solid Y(bipy)(C6H9O2)3 (C6H9O2 has SMILES CCC(=O)C=C(C)[O-]), molecular crystal, space group P21/c, 4 formula units per primitive cell, hypothetical packing copied from the Er analogue
functional: rev-vdW-DF2
remark: this method missed its lab check on differences between like compounds; this functional's sublimation energies depend on the pseudopotentials
E<sub>sub</sub> (no ZPE or thermal corrections): 213.5 kJ mol⁻¹
ΔH<sub>subl</sub> at 298 K (est., static energy less 2RT): 208.5 kJ mol⁻¹
energy required to separate the crystal into isolated molecules frozen at their crystal geometry: 230.0 kJ mol⁻¹
monomer relaxation energy E(optimized) − E(crystal geometry): -16.5 kJ mol⁻¹

solid In2(C8H5F3NO)2(OtBu)4 (C8H5F3NO has SMILES [O-]C(=Cc1ccccn1)C(F)(F)F), molecular crystal, space group P21/c, 4 formula units per primitive cell, hypothetical packing copied from the Al analogue
functional: r²SCAN-D4//rev-vdW-DF2
remark: the same calculation in rev-vdW-DF2 missed its lab check on differences between like compounds
E<sub>sub</sub> (no ZPE or thermal corrections): 151.4 kJ mol⁻¹
ΔH<sub>subl</sub> at 298 K (est., static energy less 2RT): 146.5 kJ mol⁻¹
van der Waals (D4) contribution to the static-lattice sublimation energy: 105.8 kJ mol⁻¹

solid Pd(C11H11N2)(hfac) (C11H11N2 has SMILES Cc1cc(C)c(-c2ccccn2)[n-]1), molecular crystal in P21/c with Z = 4 in the primitive cell, ordered approximant of a disordered structure
functional: rev-vdW-DF2
remark: this method missed its lab check on differences between like compounds; this functional's sublimation energies depend on the pseudopotentials
E<sub>sub</sub> (no ZPE or thermal corrections): 143.6 kJ mol⁻¹
ΔH<sub>subl</sub> at 298 K (est., static energy less 2RT): 138.7 kJ mol⁻¹
energy required to separate the crystal into isolated molecules frozen at their crystal geometry: 147.1 kJ mol⁻¹
monomer relaxation energy E(optimized) − E(crystal geometry): -3.5 kJ mol⁻¹

solid Cr(C10H10)(CO)3 (C10H10 has SMILES CC1=Cc2ccccc2C1), P212121 molecular crystal, primitive cell of 4 formula units
functional: rev-vdW-DF2
remark: this method missed its lab check on differences between like compounds; this functional's sublimation energies depend on the pseudopotentials
E<sub>sub</sub> (no ZPE or thermal corrections): 119.1 kJ mol⁻¹
heat of sublimation at 298 K: 113.5 kJ mol⁻¹
energy required to separate the crystal into isolated molecules frozen at their crystal geometry: 124.1 kJ mol⁻¹
monomer relaxation energy E(optimized) − E(crystal geometry): -5.0 kJ mol⁻¹

sublimation Al2(C11H23NO3)2(Me)2(s) → Al2(C11H23NO3)2(Me)2(g) (C11H23NO3 has SMILES COCCN(CC(C)(C)[O-])CC(C)(C)[O-]), molecular crystal in the P-1 structure, primitive cell of 1 formula unit
functional: rev-vdW-DF2
remark: this method missed its lab check on differences between like compounds; this functional's sublimation energies depend on the pseudopotentials
E<sub>sub</sub> (no ZPE or thermal corrections): 193.3 kJ mol⁻¹
heat of sublimation at 298 K: 186.9 kJ mol⁻¹
energy required to separate the crystal into isolated molecules frozen at their crystal geometry: 204.4 kJ mol⁻¹
monomer relaxation energy E(optimized) − E(crystal geometry): -11.1 kJ mol⁻¹

solid Fe(C5H3BrI)(C5H5) (C5H3BrI has SMILES Brc1c[cH-]cc1I), P212121 molecular crystal, primitive cell of 4 formula units
functional: PBE0-D4//rev-vdW-DF2
remark: the same calculation in rev-vdW-DF2 missed its lab check on differences between like compounds
E<sub>sub</sub> (no ZPE or thermal corrections): 94.8 kJ mol⁻¹
heat of sublimation at 298 K: 90.5 kJ mol⁻¹
van der Waals (D4) contribution to the static-lattice sublimation energy: 100.1 kJ mol⁻¹

the sublimation Al3(CH2SiMe3)6H3(s) → Al3(CH2SiMe3)6H3(g) (CH2SiMe3 has SMILES C[Si](C)(C)[CH2-]), molecular crystal, space group P21/c, 4 formula units per primitive cell, an ordered model of a disordered crystal
functional: r²SCAN-D4//rev-vdW-DF2
remark: the same calculation in rev-vdW-DF2 missed its lab check on differences between like compounds
E<sub>sub</sub> (no ZPE or thermal corrections): 142.0 kJ mol⁻¹
ΔH<sub>subl</sub> at 298 K (est., static energy less 2RT): 137.0 kJ mol⁻¹
van der Waals (D4) contribution to the static-lattice sublimation energy: 113.6 kJ mol⁻¹

solid In(C8H13O3)3 (C8H13O3 has SMILES CC([O-])=CC(=O)OC(C)(C)C), molecular crystal, space group P21/c, 4 formula units per primitive cell, hypothetical packing copied from the Fe analogue
functional: PBE0-D4//rev-vdW-DF2
remark: the same calculation in rev-vdW-DF2 missed its lab check on differences between like compounds
E<sub>sub</sub> (no ZPE or thermal corrections): 138.5 kJ mol⁻¹
ΔH<sub>subl</sub> at 298 K (est., static energy less 2RT): 133.6 kJ mol⁻¹
van der Waals (D4) contribution to the static-lattice sublimation energy: 166.6 kJ mol⁻¹

solid Y(C10H10F7O2)3(bipy) (C10H10F7O2 has SMILES CC(C)(C)C(=O)C=C([O-])C(F)(F)C(F)(F)C(F)(F)F), hypothetical molecular crystal, P21/c, primitive cell containing 4 f.u., structure prototype: the Dy analog
functional: PBE0-D4//rev-vdW-DF2
remark: the same calculation in rev-vdW-DF2 missed its lab check on differences between like compounds
E<sub>sub</sub> (no ZPE or thermal corrections): 159.2 kJ mol⁻¹
ΔH<sub>subl</sub> at 298 K (est., static energy less 2RT): 154.3 kJ mol⁻¹
van der Waals (D4) contribution to the static-lattice sublimation energy: 178.1 kJ mol⁻¹

solid W(iPr-amd)(C5Me5)(C3H9NSi) (C3H9NSi has SMILES C[Si](C)(C)[N-2]), molecular crystal in the P21/c structure, primitive cell of 8 formula units
functional: rev-vdW-DF2
remark: this method missed its lab check on differences between like compounds; this functional's sublimation energies depend on the pseudopotentials
E<sub>sub</sub> (no ZPE or thermal corrections): 139.7 kJ mol⁻¹
ΔH<sub>subl</sub> at 298 K (est., static energy less 2RT): 134.8 kJ mol⁻¹
energy required to separate the crystal into isolated molecules frozen at their crystal geometry: 143.5 kJ mol⁻¹
monomer relaxation energy E(optimized) − E(crystal geometry): -3.8 kJ mol⁻¹

the sublimation 1/2 Al2(C7H16NO)2(tBu)4(s) → AlC15H34NO(g) (C7H16NO has SMILES CC(C)(C)NCCC[O-]), molecular crystal, space group C2/c, 4 formula units per primitive cell, hypothetical packing copied from the Ga analogue, an ordered model of a disordered crystal
functional: r²SCAN-D4//rev-vdW-DF2
remark: the same calculation in rev-vdW-DF2 missed its lab check on differences between like compounds
E<sub>sub</sub> (no ZPE or thermal corrections): 117.1 kJ mol⁻¹
ΔH<sub>subl</sub> at 298 K (est., static energy less 2RT): 112.1 kJ mol⁻¹

solid Cr(C10H16Si)(CO)3 (C10H16Si has SMILES Cc1ccc([Si](C)(C)C)cc1), molecular crystal in the P21/c structure, primitive cell of 4 formula units
functional: r²SCAN+rVV10//rev-vdW-DF2
remark: the same calculation in rev-vdW-DF2 missed its lab check on differences between like compounds
E<sub>sub</sub> (no ZPE or thermal corrections): 125.3 kJ mol⁻¹
ΔH<sub>subl</sub> at 298 K (est., static energy less 2RT): 120.4 kJ mol⁻¹

solid C3H6AsN (SMILES C[As](C)C#N), molecular crystal in the P-1 structure, primitive cell of 2 formula units
functional: r²SCAN-D4//rev-vdW-DF2
remark: the same calculation in rev-vdW-DF2 missed its lab check on differences between like compounds
E<sub>sub</sub> (no ZPE or thermal corrections): 70.6 kJ mol⁻¹
heat of sublimation at 298 K: 65.4 kJ mol⁻¹
van der Waals (D4) contribution to the static-lattice sublimation energy: 28.9 kJ mol⁻¹

solid Cr(C6H9)(C5H5)(CO)2 (C6H9 has SMILES C1=CCCC[CH-]1), molecular crystal in the P21/c structure, primitive cell of 4 formula units
functional: PBE0-D4//rev-vdW-DF2
remark: the same calculation in rev-vdW-DF2 missed its lab check on differences between like compounds
E<sub>sub</sub> (no ZPE or thermal corrections): 91.2 kJ mol⁻¹
heat of sublimation at 298 K: 85.9 kJ mol⁻¹
van der Waals (D4) contribution to the static-lattice sublimation energy: 97.1 kJ mol⁻¹

the sublimation Os2(C5H4Me)2(CO)4(s) → Os2(C5H4Me)2(CO)4(g), molecular crystal, space group P21/c, 2 formula units per primitive cell, hypothetical packing copied from the Ru analogue
functional: rev-vdW-DF2
remark: this method missed its lab check on differences between like compounds; this functional's sublimation energies depend on the pseudopotentials
E<sub>sub</sub> (no ZPE or thermal corrections): 144.5 kJ mol⁻¹
heat of sublimation at 298 K: 139.5 kJ mol⁻¹
energy required to separate the crystal into isolated molecules frozen at their crystal geometry: 151.2 kJ mol⁻¹
monomer relaxation energy E(optimized) − E(crystal geometry): -6.7 kJ mol⁻¹

solid Cr(C8H10O2)(CO)3 (C8H10O2 has SMILES COc1cccc(OC)c1), molecular crystal, space group Pnma, 8 formula units per primitive cell
functional: rev-vdW-DF2
remark: this method missed its lab check on differences between like compounds; the volume may be wrong, to judge by measurements; this functional's sublimation energies depend on the pseudopotentials
E<sub>sub</sub> (no ZPE or thermal corrections): 124.1 kJ mol⁻¹
heat of sublimation at 298 K: 118.3 kJ mol⁻¹
energy required to separate the crystal into isolated molecules frozen at their crystal geometry: 129.3 kJ mol⁻¹
monomer relaxation energy E(optimized) − E(crystal geometry): -5.2 kJ mol⁻¹